First-principles data

tetrahydrofuran adsorbed on hydroxylated α-Al2O3(0001), with 15.3 bridging OH per nm², associative (non-dissociative) adsorption at 0.73 nm⁻² by RPBE-D3//r2SCAN+rVV10 (remark: not checked against measurements) -> adsorption energy, defined as E(adsorbate/surface) − E(surface) − E(free adsorbate) -0.68 eV
CF3COOH adsorbed on bare Si(100), with buckled dimers (p(2×2)), coverage 0.85 per nm², intact by rev-vdW-DF2//r2SCAN+rVV10 (remark: the same calculation in r2SCAN+rVV10 missed its lab check; at best metastable, as a reacted form is lower in r2SCAN+rVV10) -> adsorption energy, defined as E(adsorbate/surface) − E(surface) − E(free adsorbate) -1.79 eV
hexafluoroacetylacetone (enol) adsorbed on α-cristobalite SiO2(101) with 2.4 OSiMe3 and 2.4 OH per nm², coverage 0.61 per nm², intact by ωB97M-V//r2SCAN+rVV10 (remark: not checked against measurements; distant slab atoms move, so it may depend on the cell's size; one of several forms of this termination; at best metastable, as a reacted form is lower in r2SCAN+rVV10) -> adsorption energy, defined as E(adsorbate/surface) − E(surface) − E(free adsorbate) -0.75 eV
CH2F2 adsorbed at the fluorinated (-111) face of monoclinic HfO2, 18.3 F per square nanometre, associative (non-dissociative) adsorption at 0.76 nm⁻² by r2SCAN+rVV10 (remark: not checked against measurements; the surface is metastable, as it has a lower form) -> adsorption energy, defined as E(adsorbate/surface) − E(surface) − E(free adsorbate) -0.53 eV
TaCl5 on substrate-free monolayer h-BN, associative (non-dissociative) adsorption at 0.74 nm⁻² by HSE06-D3//r2SCAN+rVV10 (remark: not checked against measurements) -> adsorption energy, defined as E(adsorbate/surface) − E(surface) − E(free adsorbate) -0.58 eV
O2 adsorbed on Ru(0001) precovered with 1.3 chd per nm², 1.59 nm² cell, chd: 1,3-cyclohexadiene by optB88-vdW//rev-vdW-DF2 (remark: the same calculation in rev-vdW-DF2 missed its lab check on clean surfaces; an adsorbed state may be short-lived; the search may have missed a lower arrangement of the layer) -> energy of adsorption (negative = exothermic) -2.39 eV
(CH3)3CNH2(ads) on PF3-precovered Mo(110) with a PF3 areal density of 3.6 × 10^14 cm⁻², A = 1.12 nm² by RPBE//rev-vdW-DF2 (remark: the same calculation in rev-vdW-DF2 missed its lab check on clean surfaces) -> energy of adsorption (negative = exothermic) -0.27 eV, adsorption energy difference from the bare surface (positive if weaker) 0.09 eV